Simulation summary

HSE06 run on rhombohedral As2Ga2MgO7 in R32 finished: computed Eg^dir = 5.321 eV
LDA run on Rb2CdF4 in I4/mmm finished: K0 = 54 GPa
PET-OMAD-S (machine-learned potential) run on cubic PdSiTi in F-43m finished: atomic volume = 16.4 Å³/atom
PET-OMat-S (machine-learned potential) run on orthorhombic AgAl3Ti2 in Cmmm, (010) in-plane biaxial strain of +0.75% finished: total energy per atom referenced to zero strain = 1.104 meV atom⁻¹, half-trace of the in-plane stress tensor (compression negative) = 1.438 GPa